DFT results

| Formula | Symmetry | System | Functional | Result |
|---|---|---|---|---|
| CoNiAl$_{2}$ intermetallic | No. 4 | under 3 GPa | DFT (r2SCAN) | longest Al–neighbour distance in the first coordination sphere 2.857 Å; dilatation ΔV/V -1.644 % |
| Sc5AlN6 | C2/m | +1% biaxial strain in the (001) plane | DFT (PBE) | longest Al–neighbour distance in the first coordination sphere 2.196 Å; lattice strain perpendicular to the (001) planes -0.419 % |
| Co$_{3}$Al$_{5}$ intermetallic | No. 6 | (001)-plane biaxial strain: -2% | DFT (PBEsol) | longest Al–neighbour distance in the first coordination sphere 2.934 Å; lattice strain perpendicular to the (001) planes 1.587 % |
| magnesium aluminum nitride Mg$_{3}$Al$_{2}$N$_{4}$ | No. 15 | ε_[001] = -1.5%, uniaxial | DFT (PBE) | longest Al–neighbour distance in the first coordination sphere 1.949 Å; ⟨ε$_{⊥}$⟩ 0.407 % |
| AlScO$_{3}$ perovskite | No. 62 | (001)-plane biaxial strain: -1.2% | DFT (PBE) | longest Al–neighbour distance in the first coordination sphere 1.916 Å; lattice strain perpendicular to the (001) planes 0.827 % |
| Ba$_{3}$Al$_{2}$Sn$_{2}$ intermetallic | No. 71 | (001)-plane biaxial strain: +2.4% | DFT (r2SCAN) | longest Al–neighbour distance in the first coordination sphere 2.802 Å; lattice strain perpendicular to the (001) planes -1.346 % |
| LaCoAl$_{2}$ intermetallic | No. 65 | - | DFT (PBE) | longest Al–neighbour distance in the first coordination sphere 2.660 Å |
| Cu$_{3}$Al$_{5}$ intermetallic | No. 6 | ε_[100] = -1%, uniaxial | DFT (PBE) | longest Al–neighbour distance in the first coordination sphere 2.963 Å; ⟨ε$_{⊥}$⟩ 0.304 % |
| magnesium indium aluminum oxide MgInAlO$_{4}$ | No. 74 | (001)-plane biaxial strain: -0.75% | DFT (r2SCAN) | longest Al–neighbour distance in the first coordination sphere 1.978 Å; lattice strain perpendicular to the (001) planes 0.723 % |
| SnAl$_{2}$ intermetallic | No. 71 | (010)-plane biaxial strain: +0.8% | DFT (PBE) | longest Al–neighbour distance in the first coordination sphere 3.244 Å; lattice strain perpendicular to the (010) planes -0.726 % |
| Ga3AlN4 | Cm | +3% biaxial strain in the (100) plane | DFT (PBE) | longest Al–neighbour distance in the first coordination sphere 1.960 Å; lattice strain perpendicular to the (100) planes -1.360 % |
| In2Al2N3As | Cm | +1.2% uniaxial strain along [010] | DFT (PBEsol) | longest Al–neighbour distance in the first coordination sphere 2.047 Å; ⟨ε$_{⊥}$⟩ -0.362 % |
| AlFe$_{2}$B$_{2}$ MAB phase | - | (001)-plane biaxial strain: -1.6% | DFT (PBE) | longest Al–neighbour distance in the first coordination sphere 2.231 Å; lattice strain perpendicular to the (001) planes 1.294 % |
| indium gallium aluminum nitride InGaAlN$_{3}$ | No. 36 | under 10 GPa | DFT (PBEsol) | longest Al–neighbour distance in the first coordination sphere 1.882 Å; dilatation ΔV/V -5.074 % |
| InAl5Sb6 | C222 | +2.4% uniaxial strain along [100] | DFT (PBEsol) | longest Al–neighbour distance in the first coordination sphere 2.693 Å; ⟨ε$_{⊥}$⟩ -0.779 % |
| Y2Al3BN6 | Cm | at 1.5 GPa | DFT (PBE) | longest Al–neighbour distance in the first coordination sphere 2.011 Å; dilatation ΔV/V -1.331 % |